Simulation summary

Formula & Symmetry & System & Functional & Remark & Result \\
\hline
Cs2PoI6 & I4/m & - & BLYP+D3 & doubtful & computed bandgap energy 1.20 eV \\
Sr3PbTe4 & #47 & - & DFT (PBEsol) & - & Voigt–Reuss–Hill shear modulus 21.39 GPa; E_Hill 53.91 GPa; VRH Poisson's ratio 0.260; aggregate compressional wave velocity VP 3.394 km/s; transverse wave speed cT in a polycrystalline solid 1.933 km/s \\
Mg3Zn2O5 & #71 & pressure: 4 GPa & HSE06+BSE & - & index of refraction n at a wavelength of 589 nm accounting for electron-hole attraction 1.946 \\
ScRhIr2 & #123 & - & PBEsol+DMFT & - & computed bandgap energy 0.00 eV \\